First-principles data

r2SCAN+rVV10 run on michenerite (BiPdTe) finished: shear modulus = 32 GPa, modulus of elasticity in tension = 86 GPa
r2SCAN run on rhombohedral Bi3 Lu1 O6 (space group R-3) finished: shear modulus = 35 GPa, modulus of elasticity in tension = 87 GPa